First-principles data

cubic Mg₃MnS₄ (space group P4̄3m) by DFT (r2SCAN) → mean Bader basin volume (Mg) 6.3 Å³, mean Bader basin volume (Mn) 14.4 Å³, mean Bader basin volume (S) 36.6 Å³
monoclinic NaTl₂PuCl₆ (space group P2₁/c) by r2SCAN+U → mean Bader basin volume (Na) 9.3 Å³, mean Bader basin volume (Tl) 32.5 Å³, mean Bader basin volume (Pu) 20.2 Å³, mean Bader basin volume (Cl) 33.9 Å³
orthorhombic LaRuCu (space group Imma) by DFT (r2SCAN) → mean Bader basin volume (La) 20.0 Å³, mean Bader basin volume (Ru) 19.6 Å³, mean Bader basin volume (Cu) 14.9 Å³
monoclinic SrMg₂Si₂ (space group P2₁/m) by DFT (r2SCAN) → mean Bader basin volume (Sr) 20.5 Å³, mean Bader basin volume (Mg) 7.3 Å³, mean Bader basin volume (Si) 39.6 Å³